Compound, System, Theory, Remark, Peak cross-section of the O K-edge absorption (1st of 3 peaks) [Mb], Peak cross-section of the O K-edge absorption (2nd of 3 peaks) [Mb], Peak cross-section of the O K-edge absorption (3rd of 3 peaks) [Mb]
amorphous In-Ga-Zn oxide (In:Ga:Zn = 1:3:6), "O atom (neighbours Zn at 2.03 Å (which has 4 O), Zn at 2.03 Å (4 O), In at 2.16 Å (6 O), In at 2.16 Å (5 O)), defect-free, quenched sample 6, 1 eV broadening, energy scale calibrated to ZnO's measured peak", LAK with a full core hole on r²SCAN geometries, not checked against measurements; a learned potential made the glass, 1.16, 0.87, 0.31